With one-shot HSE06 on r2SCAN+rVV10 orbitals and geometries, we obtain for an isolated slab with 6 metal-atom layers built from bulk P42/nmc ZrO2 in the (101) orientation (indexed on a 3.6 × 3.6 × 5.2 Å cell, bare, doped with 1 Hf for Zr per 45 Å² cell, dopants in the outermost cation layer) (remark: not checked against measurements) a solution energy (taking up monoclinic HfO2 and giving off monoclinic ZrO2) of 0.142 eV per Hf.